Computed values

Q: What does r2SCAN give for silicon(IV) oxide [No. 92] (α-cristobalite structure, tension along [110] under uniaxial stress) (remark: past the first instability in r2SCAN)?
A: The transverse strain along [001] at 7.5% tensile strain is 1.7 %, the transverse strain along [001] at 10% tensile strain is 2.5 %, the transverse strain along [001] at 12.5% tensile strain is 3.3 %, the transverse strain along [001] at 13.1% tensile strain is 3.5 %, the transverse strain along [001] at 13.8% tensile strain is 3.7 % and the transverse strain along [001] at 14.4% tensile strain is 3.6 %.

Q: What does RPBE + transition-state theory with a kT/h prefactor give for a near-interface Ga dangling bond with three N back-bonds at HfO2/GaN(0001) (0.7 Å into the GaN from interface 1, the Ga face, (0001), of GaN against HfO2, total charge 0, reaction: Ga• + HF → Ga-F + H) (remark: one path at one site in one model; the released atom ends up bonded, not free; not checked against measurements)?
A: The base-10 logarithm of the zero-point-corrected forward rate in s⁻¹ at 125 °C is 4.6 and the base-10 logarithm of the zero-point-corrected forward rate in s⁻¹ at 400 °C is 8.2.